First-principles data

- ZrPt6Sn intermetallic [Fm-3m]: r2SCAN E_form -0.7 eV/atom
- CoNi9 intermetallic [Cmc21]: r2SCAN E_form 0.0 eV/atom
- Ca8Ta16O31 (calcium tantalum oxide) [Cm]: r2SCAN E_form -2.9 eV/atom
- ScTi3Pt3AuGe4 [Pmm2]: r2SCAN E_form -0.9 eV/atom